{"formula": "Hf-Pd-Cu compound Hf2PdCu", "sg": "P4/mmm, #123", "xc": "r²SCAN", "cell volume per atom [Å3/atom]": 17.4}
{"formula": "Cs2P2SO5", "sg": "Imm2, #44", "case": "+1% (001) biaxial strain", "xc": "r²SCAN", "lowest ω_opt(Γ) (< 0 if imaginary) [cm⁻¹]": -43.55, "direction-averaged optical dielectric constant": 2.298, "orientationally averaged refractive index in the long-wavelength limit": 1.516}
{"formula": "Cd5S2Se3", "sg": "R3m, #160", "case": "+1% (0001) biaxial strain", "xc": "PET-OMat-S (machine-learned potential)", "lowest ω_opt(Γ) (< 0 if imaginary) [cm⁻¹]": 25.83}
{"formula": "barium calcium sulfide (Ba2CaS3)", "sg": "Immm, #71", "xc": "MACE-MPA-0 (machine-learned potential)", "lowest ω_opt(Γ) (< 0 if imaginary) [cm⁻¹]": 53.09}
{"formula": "Hf-Ru-Cd compound HfRu2Cd", "sg": "P4/mmm, #123", "xc": "r²SCAN", "cell volume per atom [Å3/atom]": 16.4}
{"formula": "Mo2TiSi3", "sg": "Amm2", "case": "-1.5% uniaxial strain along [010]", "xc": "MACE-MPA-0 (machine-learned potential)", "remark": "without LO-TO splitting", "highest phonon wavenumber at q = 0 (without LO–TO splitting) [cm⁻¹]": 368}
{"formula": "GeCu2O4", "sg": "C2/c", "case": "+2.4% uniaxial strain along [100]", "xc": "GGA-PBEsol", "lowest ω_opt(Γ) (< 0 if imaginary) [cm⁻¹]": 98.53}
{"formula": "C11b molybdenum digermanide", "case": "-1.6% [001] uniaxial strain", "xc": "r2SCAN+D3(BJ)", "near-Fermi-level density of states (DOS, window half-width ≈ 0.2 eV) [states/eV per atom]": 0.115, "energy relative to the unstrained structure [meV atom⁻¹]": 4.610, "uniaxial stress (tension positive) [GPa]": -6.431}
{"formula": "Zn-Pd-Cu compound ZnPd2Cu", "sg": "Fm-3m, #225", "xc": "r²SCAN", "calculated density [g/cc]": 10.51, "mean distance to the closest neighbouring atom [Å]": 2.598, "a-axis lattice constant [Å]": 6.001, "average of the 8 shortest interatomic distances from the Zn site [Å]": 2.598}
{"formula": "In2BaTe3Se", "sg": "C2, #5", "xc": "GGA-PBEsol", "directional harmonic mean hole mass ⟨1/mh*⟩⁻¹ [mₑ]": 0.380, "VRH shear modulus G [GPa]": 14.41, "polycrystalline Young's modulus (Hill) [GPa]": 36.16, "highest phonon frequency at q = 0 for the cell used in the calculation [cm⁻¹]": 206.0, "energy relative to the composition-weighted average of BaIn2Te4 and BaIn2Se4 in their I422 forms [meV atom⁻¹]": 10.57, "Poisson's ratio (Voigt–Reuss–Hill average)": 0.255}
{"formula": "CaAgZnSi2", "sg": "I-4m2", "case": "+3% biaxial strain in the (001) plane, other dimensions held", "xc": "PET-OMat-S (machine-learned potential)", "energy relative to the unstrained structure [meV atom⁻¹]": 14.79, "average of the two in-plane principal stresses (tension taken as positive) [GPa]": 3.987}
{"formula": "rubidium potassium silver antimonide (RbKAgSb)", "sg": "Ama2, #40", "xc": "GGA-PBEsol", "electron effective mass [mₑ]": 0.40}